Calculated properties

r2SCAN meta-GGA gives Bi in the Ti matrix (T = 450 K) a GB segregation free energy of -0.422 eV, a lowest site segregation energy ΔE_seg of -0.536 eV and a solute misfit volume of 6.766 Å³. r2SCAN meta-GGA gives Mg in an hcp Co matrix (T = 800 K) a GB segregation free energy of -0.422 eV, a lowest site segregation energy ΔE_seg of -0.525 eV and a solute misfit volume of 5.274 Å³. r2SCAN meta-GGA predicts that Mn in Ru at 600 K has a GB segregation free energy of -0.323 eV, a lowest site segregation energy ΔE_seg of -0.356 eV and a solute misfit volume of -0.352 Å³. r2SCAN meta-GGA gives N in the Ru matrix (T = 400 K) a GB segregation free energy of -1.233 eV, a lowest site segregation energy ΔE_seg of -2.051 eV and a solute misfit volume of 8.052 Å³. r2SCAN meta-GGA gives V in Mo at 500 K a GB segregation free energy of -0.024 eV, a lowest site segregation energy ΔE_seg of -0.021 eV and a solute misfit volume of -2.450 Å³. r2SCAN meta-GGA gives Ta in the Au matrix (T = 700 K) a GB segregation free energy of -0.162 eV, a lowest site segregation energy ΔE_seg of -0.235 eV and a solute misfit volume of 0.408 Å³. r2SCAN meta-GGA gives Mn in Ta at 400 K a GB segregation free energy of -0.773 eV, a lowest site segregation energy ΔE_seg of -0.768 eV and a solute misfit volume of -7.587 Å³. r2SCAN meta-GGA predicts that As in the Mo matrix (T = 700 K) has a GB segregation free energy of -1.160 eV, a lowest site segregation energy ΔE_seg of -1.666 eV and a solute misfit volume of -1.604 Å³. r2SCAN meta-GGA predicts that Cl in the Cu matrix (T = 650 K) has a GB segregation free energy of -1.073 eV, a lowest site segregation energy ΔE_seg of -1.339 eV and a solute misfit volume of 8.566 Å³. r2SCAN meta-GGA predicts that Ge in the Ir matrix (T = 600 K) has a GB segregation free energy of -0.918 eV, a lowest site segregation energy ΔE_seg of -1.344 eV and a solute misfit volume of 0.258 Å³. r2SCAN meta-GGA gives H in W at 700 K a GB segregation free energy of -0.989 eV, a lowest site segregation energy ΔE_seg of -1.198 eV and a solute misfit volume of 2.796 Å³. r2SCAN meta-GGA gives Os in the Cu matrix (T = 550 K) a GB segregation free energy of -0.165 eV, a lowest site segregation energy ΔE_seg of -0.255 eV and a solute misfit volume of 3.760 Å³. r2SCAN meta-GGA predicts that Na in the Al matrix (T = 400 K) has a GB segregation free energy of -0.861 eV, a lowest site segregation energy ΔE_seg of -0.920 eV and a solute misfit volume of 9.486 Å³. r2SCAN meta-GGA predicts that I in the Ru matrix (T = 450 K) has a GB segregation free energy of -1.461 eV, a lowest site segregation energy ΔE_seg of -1.673 eV and a solute misfit volume of 7.197 Å³. r2SCAN meta-GGA predicts that S in the Ti matrix (T = 600 K) has a GB segregation free energy of -0.277 eV, a lowest site segregation energy ΔE_seg of -0.759 eV and a solute misfit volume of 18.035 Å³. r2SCAN meta-GGA gives H in an hcp Co matrix (T = 550 K) a GB segregation free energy of 0.185 eV, a lowest site segregation energy ΔE_seg of 0.166 eV and a solute misfit volume of 3.734 Å³. r2SCAN meta-GGA predicts that P in the Cu matrix (T = 500 K) has a GB segregation free energy of -0.889 eV, a lowest site segregation energy ΔE_seg of -1.055 eV and a solute misfit volume of 1.298 Å³. r2SCAN meta-GGA predicts that C in the Cu matrix (T = 700 K) has a GB segregation free energy of -0.730 eV, a lowest site segregation energy ΔE_seg of -0.960 eV and a solute misfit volume of 9.577 Å³. r2SCAN meta-GGA predicts that P in the Ni matrix (T = 450 K) has a GB segregation free energy of -1.036 eV, a lowest site segregation energy ΔE_seg of -1.189 eV and a solute misfit volume of -0.726 Å³.